formula, space group, case, functional, calculated bandgap [eV]
TiV2(110) slab, "I4/mmm, no. 139", 8.6 Å slab, HSE06, 0.00
Pb4SnS4Se(010) slab, "Imm2, no. 44", 5.9 Å slab, HISS+SOC, 1.83